Simulation summary

HfO2 in Pca2_1, complex formed by a Sc-for-Hf substitution and a C-for-O substitution (Sc_Hf–C_O), charge 0, spin 1/2, on the O site with 3 Hf at a mean 2.10 Å, about C1 symmetry, nucleus: Hf with 6 O at 2.09 to 2.36 Å and 1 C at 2.21 Å, 2.21 Å from the atom with the most spin | HSE06 (remark: this charge is never the stable one; the electron may be partly the host's own; the isotropic part lacks core polarization) | isotropic hyperfine coupling constant of ¹⁷⁷Hf 34.5 MHz | ¹⁷⁷Hf anisotropic hyperfine parameter b (A∥ = a + 2b) 7.22 MHz